Simulation summary

DFT (r2SCAN) gives the substitutional Mo-P pair (both on Cu sites) in copper (No. 225) (supercell size: 108 sites) (remark: this method missed its lab check on indium's pairs in Cu and Ag) an E_bind for the most energetically favourable geometry found (positive if bound) of 0.437 eV.

PBE0-D3(BJ)//ωB97X-D3(BJ) predicts that the NH3⁺ + GaCl3 + 2e⁻ fragmentation channel of gas-phase GaCl3(NH3) under electron impact (remark: not checked against measurements) has a thermodynamic energy threshold E_thr at 0 K of 11.32 eV.

PW6B95-D3(BJ)//ωB97X-D3(BJ) gives MoO2Cl2 + CO → MoOCl2 + CO2 (O transfer, gas phase) (remark: the same calculation in ωB97M-V missed its lab check on transition metals' reaction enthalpies) an enthalpy of reaction at 298 K of 27.7 kJ/mol.

r2SCAN+rVV10 gives F-terminated bixbyite In2O3(111) (fluorinated, 3.4 bridging F nm⁻²) with an additional 3.4 HF nm⁻² adsorbed (surface unit cell of 1.78 nm²) (remark: a rebuilt layer, which a real surface needn't reach) a mean Bader charge of added F bonded to 3 In of -0.79 e and a d_F-In (avg.), added F bound to 3 In of 2.216 angstrom.